Simulation summary

Compound; Space group; Method; Volume [Å³ per atom]
tetragonal TlPb2S2Cl; I4/mmm; r2SCAN+rVV10; 28